Computed values

TaNbO5 (Pmc21) by r2SCAN -> alloy formation enthalpy from the Pbam parent compounds Ta2O5 and Nb2O5 1.440 meV atom⁻¹